According to r2SCAN meta-GGA, trigonal Al4 Ga1 Ge1 Mn2 in P-3m1 ((2,2) superlattice) has a density of electronic states g(E) within roughly 0.4 eV on either side of the Fermi level of 0.417 states/eV per atom, a spin polarisation in the vicinity of the Fermi level of -13.75 % and a largest local magnetic moment (spin contribution) of 2.273 μ_B. At the PET-OMAD-S (machine-learned potential) level, rhombohedral C1 Cu1 N1 Se1 in R3m shows a cell volume per atom of 19.1 Å^3/atom. At the r2SCAN meta-GGA level, orthorhombic ordered Hf0.5Ti0.5Ag in Pmm2 ((3,3) superlattice) shows a ΔEf of -0.07 eV/atom. At the DFT (PBEsol) level, Zr2CuP2 in P63/mmc shows a cell volume per atom of 16.0 Å^3/atom. At the HSE06 hybrid DFT level, tetragonal In1 Sn1 in P4/nmm ((4,4) superlattice) shows a calculated electronic band gap of 0.00 eV. Experimentally, In1 Sn1 (phase not stated) has a band gap of 0 eV (a metal, no gap). At the HSE06 hybrid DFT level, tetragonal C1 Ga2 N1 Y6 in P4/mmm ((1,1) superlattice) shows a calculated electronic band gap of 0.00 eV. According to DFT (PBEsol), triclinic C4 Fe2 La1 Y1 in P1 ((2,2) superlattice) (remark: doubtful) has a ΔEf of -0.28 eV/atom. At the DD-r2SCANH level, cubic ordered CaSi0.5Ge0.5O3 in Fm-3m ((1,1) superlattice) shows a calculated electronic band gap of 5.61 eV. According to SevenNet-0 (machine-learned potential), orthorhombic As4 Ba2 Cr1 Ni2 W1 in C222 ((1,1) superlattice) has a B0 of 60 GPa. At the r2SCAN meta-GGA level, LaYAl2O6 in P4/mmm (2 + 2 superlattice) shows a directional harmonic mean hole mass ⟨1/mh*⟩⁻¹ of 1.523 m₀ and a median energy of optical excitations of 9.382 eV. At the OFR2 level, orthorhombic Hf2 Ru1 Ta2 W1 in Pmm2 ((2,2) superlattice) (remark: doubtful: it includes the strain energy of another functional's geometry) shows a ΔEf of -0.18 eV/atom. At the OFR2 level, tetragonal Au3 Ba1 Ga1 in I4mm shows a density of electronic states g(E) within roughly 0.4 eV on either side of the Fermi level of 0.428 states/eV per atom. At the N12 level, HfZrCSe in P-6m2 shows a cell volume per atom of 15.4 Å^3/atom. According to PBEsol+DMFT, tetragonal B1 C1 Co2 La1 in I4mm has a max. long-lived d moment (PM state) of 0.059 μ_B, a maximum equal-time d-shell moment of 1.430 μ_B and a quasi-particle mass in units of the bare band mass of 1.130. At the HSE06 hybrid DFT level, trigonal Cu1 Mn1 Na1 Se1 Te1 in P3m1 ((2,2) superlattice) shows a density of 4.836 g/cm³, a mean nearest-neighbour (NN) spacing of 2.694 Å, a lattice constant a of 4.296 Å, a c of 14.96 Å, a Te–neighbour distance averaged over the 4 closest atoms of 2.714 Å and a Se–neighbour distance averaged over the 4 closest atoms of 2.595 Å. According to SevenNet-0 (machine-learned potential), trigonal Al2 In1 Sb4 Sc1 in P3m1 ((2,2) superlattice) has a ΔEf of -0.22 eV/atom. According to r2SCAN-L, trigonal Al1 Ni2 Sn2 in P-3m1 has a density of electronic states g(E) within roughly 0.4 eV on either side of the Fermi level of 0.467 states/eV per atom. According to DD-PBE0, tetragonal ordered Sn0.5Ge0.5Se2 in I-4 ((3,3) superlattice) has a median energy of optical excitations of 5.438 eV. At the DFT (PBEsol) level, monoclinic Bi1 K2 S2 Sb1 Te2 in Pm ((1,1) superlattice) shows a cell volume per atom of 30.4 Å^3/atom. According to HLE17, cubic TiS2 in Fd-3m has an optical reflectivity at a wavelength of 589 nm of 29.52 %, a refractive index n (λ = 589 nm) of 2.413, an imaginary refractive index (589 nm) of 1.430, a refractive index n (λ = 193 nm) of 0.635 and an imaginary refractive index (193 nm) of 1.374. In the lab, TiS2 (P-3m1) shows a refractive index of 3.79 (at 589 nm, only one index listed). At the DFT (PBEsol) level, orthorhombic Ga1 Hg3 Sr4 in Pmm2 shows a density of electronic states g(E) within roughly 0.4 eV on either side of the Fermi level of 0.824 states/eV per atom. At the HSE12 level, orthorhombic Al1 Pt1 Y2 in Amm2 shows a calculated electronic band gap of 0.00 eV. At the LAK level, hexagonal Co1 Mo1 Ru1 in P6_3/mmc shows a cell volume per atom of 13.5 Å^3/atom. According to PBEsol+DMFT, VPt4 in I4/m has a max. long-lived d moment (PM state) of 0.363 μ_B, a maximum equal-time d-shell moment of 1.922 μ_B and a quasi-particle mass in units of the bare band mass of 1.106. According to SevenNet-0+D3(BJ) (machine-learned potential), monoclinic Ag1 La1 O2 in P2/c has a ΔEf of -2.23 eV/atom. At the CHGNet 0.3.0+D3(BJ) (machine-learned potential) level, a 2D form of Ga1 In1 S1 Se2 (bilayer, 180° twist, Se on top of In) shows an interlayer binding energy Eb of the two sheets of 0.372 J/m². According to PET-MAD-S 1.6 (machine-learned potential), Hf3Zr3GeBi2 in P-6 (1 + 1 superlattice) has a B0 of 102 GPa. According to BLYP+D3(BJ), cubic KCdF3 in Pm-3m (remark: doubtful: it includes the strain energy of another functional's geometry) has a ΔEf of -2.65 eV/atom. At the HSE06 hybrid DFT level, monoclinic Ir2 Ti1 in C2/m shows a cell volume per atom of 14.4 Å^3/atom. At the r2SCAN meta-GGA level, monoclinic Au1 Cu1 Hg1 La1 in C2/m ((2,2) superlattice) shows a ΔEf of -0.44 eV/atom. At the PET-OMAD-S (machine-learned potential) level, tetragonal ordered Hf0.5Zr0.5Nb2N in P4mm ((1,1) superlattice) shows a cell volume per atom of 14.8 Å^3/atom. At the DFT (PBEsol) level, tetragonal Co1 Fe1 Ru4 Sc6 in P4/mmm ((2,2) superlattice) shows a density of electronic states g(E) within roughly 0.4 eV on either side of the Fermi level of 0.865 states/eV per atom, a spin polarisation in the vicinity of the Fermi level of -23.18 % and a largest local magnetic moment (spin contribution) of 1.680 μ_B.